Computed values

With PET-OMat-S (machine-learned potential), we obtain for GaAl<sub>2</sub>Sb<sub>2</sub>As (space group P3m1, #156) a lowest zone-center optical phonon frequency (negative if imaginary) of 44.52 cm^-1.